Calculated properties

1. OOH on Ir(111) with 9.7 preadsorbed O atoms per nm², 1.03 nm² cell: optB88-vdW//rev-vdW-DF2 (remark: the same calculation in rev-vdW-DF2 missed its lab check on clean surfaces; the layer rearranges into a higher form than its reference, and a lower one may exist; the search may have missed a lower arrangement of the layer) reaction energy of formation from gaseous H₂O and gaseous H₂ 3.56 eV
2. palladium monosilicide (Pnma), self-supporting film (orientation (100), thickness 1.12 nm), 16 atomic layers, both faces Si-terminated and cut 0.97 Å above the next Pd layer, 300 K, current along [010]: DFT (r2SCAN) (remark: not checked against measurements) width-normalized ballistic conductance 6.04 G₀/nm, ballistic Landauer conductance per cross-sectional area G/A 0.418 ×10¹⁵ S/m², bulk-normalized ballistic conductance per area 0.851, conductivity normalised by its bulk value at the same constant τ 0.618
3. a-In–Ga–Zn–O with cation ratio In:Ga:Zn = 4:1:1, Ga atom (bonded to 4 O; 2.56 Å from the defect) at an O vacancy (charge 0; the missing O was bonded to 2 In and 1 Ga; nearest metals In at 1.3 Å, In at 1.9 Å, Ga at 2.6 Å, Zn at 3.1 Å and In at 3.9 Å): DFT (r2SCAN) (remark: such values missed their lab check; a learned potential made the glass) NQCC C_Q for Ga-71 28.2 MHz, asymmetry ηQ of the quadrupole coupling tensor 0.52
4. titanium-doped Hf₀.₅Zr₀.₅O₂ in the polar Pca2_1 phase, Ti on 12.5% of cation sites, (001) film at -2% biaxial strain, one quasi-random Hf14Zr14Ti4O64 cell, uniform polarization reversal with oxygen crossing the cation planes, through Pbcm: HSE06 on r2SCAN+rVV10 geometries theoretical band gap Eg (at the transition state) 4.68 eV
5. unsupported 6-cation-layer slab model of the rutile (P42/mnm) SnO₂ (110) surface, 2×1 cell, bare, doped with 2 Ga for Sn and 1 O vacancy per 43 Å² cell, dopants in the second cation layer: PBEsol on r2SCAN+rVV10 geometries (remark: the same calculation in r2SCAN+rVV10 missed its lab check) Ga segregation energy relative to the film centre, negative when favourable 0.044 eV per Ga
6. amorphous In-Ga-Zn oxide (In:Ga:Zn = 2:1:1), O atom (bonded to 1 In, 1 Ga and 2 Zn; 2.97 Å from the defect) at an O vacancy holding one H (charge -1; as H on metal; the missing O was bonded to 1 In, 1 Ga and 1 Zn; nearest metals Zn at 1.5 Å, Ga at 1.8 Å, In at 2.0 Å, Ga at 2.7 Å and Zn at 3.5 Å): DFT (r2SCAN) (remark: not checked against measurements; a learned potential made the glass; the structure isn't a minimum in HSE06; it may ionize in a larger cell; metals trap two of the electrons, and in HSE06 such forms are almost never as stable as charge +1; without the cell's charged background, about 0.2 eV higher per unit of positive charge; with the core hole its sign may differ) O 1s binding energy shift in the initial-state approximation, relative to the O mean in the pristine film 0.28 eV, initial-state O 1s core-level binding energy shift relative to the same atom in the defect-free structure -0.02 eV
7. the reaction Al(CH3)2Cl* → Al(CH3)Cl* + CH3* on Al-terminated Al3Ta(110) precovered with 15.1 F per nm², 1.4 nm² cell: optB88-vdW//rev-vdW-DF2 (remark: the same calculation in rev-vdW-DF2 missed its lab check on clean surfaces' barriers; the layer has a lower arrangement that the search missed; the saddle has no imaginary mode on a rigid slab; the surface itself rearranges; counts from the reactant's rearranged layer; the search may have missed a lower arrangement of the layer; may include a further rebuilding of the surface; any barrier to entering the layer is left out) transition-state level on the energy profile, with the gas-phase reactant as zero -0.01 eV
8. the gas-phase ligand exchange MoOF4 + Al(N(CH3)2)3 → MoO(N(CH3)2)F3 + Al(N(CH3)2)2F: ωB97M-V//ωB97X-D3(BJ) (remark: not checked against measurements) ΔH_rxn at 298 K -94.2 kJ mol⁻¹, ΔG_rxn (100 °C, 1 bar) -106.5 kJ mol⁻¹, ΔG_rxn (200 °C, 1 bar) -109.3 kJ mol⁻¹, ΔG_rxn (300 °C, 1 bar) -112.0 kJ mol⁻¹, ΔG_rxn (400 °C, 1 bar) -114.7 kJ mol⁻¹
9. ScN (Fm-3m), in shear on (110) along [1-10], other stresses relaxed: DFT (r2SCAN) shear component of the Cauchy stress at an imposed shear strain of 1.4% 2.13 GPa, shear component of the Cauchy stress at an imposed shear strain of 3.5% 5.26 GPa
10. amorphous In-Ga-Zn oxide (In:Ga:Zn = 3:1:2), O atom (bonded to 2 In and 1 Zn; 3.12 Å from the defect) at an O vacancy holding two H (charge +2; as one H on metal and a hydroxyl; the missing O was bonded to 4 In; nearest metals In at 2.1 Å, In at 2.3 Å, In at 2.3 Å, In at 2.6 Å and Ga at 3.5 Å): DFT (r2SCAN) (remark: such values missed their lab check; a learned potential made the glass) electric quadrupole coupling constant C_Q of the O-17 nucleus 4.71 MHz, asymmetry ηQ of the quadrupole coupling tensor 0.31
11. clean α-Al₂O₃(1-102) surface, ordered monolayer of the thiol C8H18S (R-SH → RS* + H*, R = octyl, H* on a surface anion), 2.74 molecules per nm², 2 per cell: rev-vdW-DF2 (remark: this kind of calculation missed its lab check; such changes were mostly too negative) surface-dipole contribution to the work function change on coating (vacuum-level step, no band bending) 0.01 eV
12. ordered ZnSe₀.₂₅S₀.₇₅ (P-43m), silicon-on-zinc substitution (Si_Zn), an ordered alloy: DD-RSH-CAM upper limit of the stable charge-state range 2 e